DFT results

A (100) slab of holmium ruthenium germanide (HoRu₂Ge₂) (I4/mmm) (8.4 Å thin film) was studied in PBEsol, where its magnetic moment per atom equals 0.74 μB per atom. A (112̄0) slab of Ir₃Co intermetallic (R3̄m) (6.7 Å thin film) was studied in PBEsol+SOC, where its magnetic moment per atom equals 0.46 μB per atom. A (100) slab of lutetium manganese germanide (LuMn₂Ge₂) (I4/mmm) (3.8 Å thin film) was studied in HSE06, where its magnetic moment per atom equals 1.54 μB per atom. Within r2SCAN, SrCaRuCuO₆ (R3) is found to have a magnetic moment per atom of 0.41 μB per atom. A (101) slab of strontium cobalt zinc phosphide (SrCoZnP) (P4/nmm) (7.0 Å thin film) was studied in r2SCAN, where its magnetic moment per atom equals 0.00 μB per atom. Within r²SCAN+D3(BJ), a (100) slab of copper(II) niobate (CuNb₂O₆) (P1̄) (14.6 Å thin film) (remark: not the ground state) is found to have a magnetic moment per atom of 0.11 μB per atom. Within PBEsol+SOC, the gadolinium orthoaluminate perovskite (100) surface (Pnma) (5.3 Å thin film) is found to have a magnetic moment per atom of 1.39 μB per atom. Within HSE06, a (001) film of NiCu intermetallic (~12 Å thick, outermost Cu replaced by Ag) is found to have a magnetic moment per atom of 0.41 μB per atom.